DFT results

According to rev-vdW-DF2, the dissociation of adsorbed MoO2Br2 into adsorbed MoO2Br and Br on Si-precovered Mo(110) (10.7 Si atoms per nm²) (in-plane cell area 1.12 nm²) (remark: this method missed its lab check on clean surfaces' barriers; no saddle, as the path falls straight to the products; the top lies below the separated reactants or products) has an energy of the proposed path's top relative to the gas-phase reactant of -2.41 eV.
At the optB88-vdW//rev-vdW-DF2 level, N2H4(ads) → 2 NH2(ads) on Ir(111) with 13.6 preadsorbed F atoms per nm² (in-plane cell area 1.03 nm²) (remark: the same calculation in rev-vdW-DF2 missed its lab check on clean surfaces' barriers; any barrier to entering the layer is left out; no saddle, and the path may rise further) shows an energy of the proposed path's top relative to the gas-phase reactant of -3.72 eV.
At the RPBE//rev-vdW-DF2 level, the reaction HCl* → Cl* + H* on Rh(211) (remark: no saddle, as the path falls straight to the products; a reactant or product has no intact minimum) shows an energy of the proposed path's top relative to the gas-phase reactant of 0.11 eV.
According to RPBE//rev-vdW-DF2, the reaction Cl2* → 2 Cl* on Si-terminated NiSi2(111) (remark: no saddle, as the path falls straight to the products; a reactant or product has no intact minimum) has an energy of the proposed path's top relative to the gas-phase reactant of -0.35 eV.
At the RPBE//rev-vdW-DF2 level, O2* -> 2 O* on Si-terminated TaSi2(10-12) (remark: it probably has a faster way to split; no saddle, as the path falls straight to the products; a reactant or product has no intact minimum) shows an energy of the proposed path's top relative to the gas-phase reactant of -2.07 eV.
According to optB88-vdW//rev-vdW-DF2, Al(C2H5)3(ads) → Al(C2H5)2(ads) + C2H5(ads) on RuAl(100) (Al termination, Al precoverage 14.9 nm⁻²) (in-plane cell area 1.07 nm²) (remark: the same calculation in rev-vdW-DF2 missed its lab check on clean surfaces' barriers; the layer is metastable; no saddle, as the path falls straight to the products; the top lies below the separated reactants or products) has an energy of the proposed path's top relative to the gas-phase reactant of -1.33 eV.
At the optB88-vdW//rev-vdW-DF2 level, *Zn(C2H5)F → *Zn(C2H5) + *F over W(110) (remark: the same calculation in rev-vdW-DF2 missed its lab check; no saddle, as the path falls straight to the products; the top lies below the separated reactants or products) shows an energy of the proposed path's top relative to the gas-phase reactant of -2.16 eV.
At the r2SCAN+rVV10//rev-vdW-DF2 level, the reaction O2* → 2 O* on Ru(0001) precovered with 2.5 acac per nm² (1.59 nm² cell, acac: acetylacetonate) (remark: the same calculation in rev-vdW-DF2 missed its lab check on clean surfaces' barriers; the barrier may be far too high, as the top wasn't joined to the reactant; any barrier to entering the layer is left out; no saddle, as the path falls straight to the products) shows an energy of the proposed path's top relative to the gas-phase reactant of -2.28 eV.
According to rev-vdW-DF2, the reaction AlI3* → AlI2* + I* on Al-terminated γ-TiAl(110) (remark: this method missed its lab check; it probably has a faster way to split; no saddle was found on the path; a reactant or product has no intact minimum) has an energy of the proposed path's top relative to the gas-phase reactant of -2.30 eV.
According to r2SCAN+rVV10//rev-vdW-DF2, Cl loss from SiCl2I2* to give SiClI2* and Cl* on the Si-terminated (210) facet of TiSi (axis convention b < c < a) (remark: the same calculation in rev-vdW-DF2 missed its lab check; it probably has a faster way to split; no saddle was found on the path) has an energy of the proposed path's top relative to the gas-phase reactant of -1.66 eV.
At the r2SCAN+rVV10//rev-vdW-DF2 level, the reaction Zn(Me-amd)(C2H5)* → Zn(C2H5)* + Me-amd* on Cu(111) (Me-amd: N,N'-dimethylacetamidinate) (remark: the same calculation in rev-vdW-DF2 missed its lab check; no saddle, as the path falls straight to the products; a reactant or product has no intact minimum) shows an energy of the proposed path's top relative to the gas-phase reactant of -2.35 eV.
At the RPBE//rev-vdW-DF2 level, loss of one H atom from adsorbed Si2H6 to the surface, forming SiH3SiH2* and H*, on Si-terminated Mo5Si3(110) (remark: it probably has a faster way to split; no saddle, as the path falls straight to the products; a reactant or product has no intact minimum) shows an energy of the proposed path's top relative to the gas-phase reactant of -0.44 eV.
At the RPBE//rev-vdW-DF2 level, the reaction Zn(C2H5)2* → Zn(C2H5)* + C2H5* on Co(0001) (remark: it probably has a faster way to split; no saddle, as the path falls straight to the products; a reactant or product has no intact minimum) shows an energy of the proposed path's top relative to the gas-phase reactant of 0.12 eV.
At the r2SCAN+rVV10//rev-vdW-DF2 level, the reaction Cl2* → 2 Cl* on Si-terminated C49-TiSi2(021) (axes a < c < b) (remark: the same calculation in rev-vdW-DF2 missed its lab check; no saddle, as the path falls straight to the products; a reactant or product has no intact minimum) shows an energy of the proposed path's top relative to the gas-phase reactant of -0.98 eV.
At the r2SCAN+rVV10//rev-vdW-DF2 level, the reaction Al(CH3CH(CH3)O)(CH3)2* → Al(CH3CH(CH3)O)(CH3)* + CH3* on Al-terminated Al3Ti(110) (remark: the same calculation in rev-vdW-DF2 missed its lab check; no saddle, as the path falls straight to the products; a reactant or product has no intact minimum) shows an energy of the proposed path's top relative to the gas-phase reactant of -2.05 eV.